Computed values

## Pd6SiGe2 (space group P-6)
DFT (r2SCAN) results
remark: doubtful: it includes the strain energy of another functional's geometry
mixing energy relative to Pd2Ge and Pd2Si in the P-62m structure: 4.816 meV per atom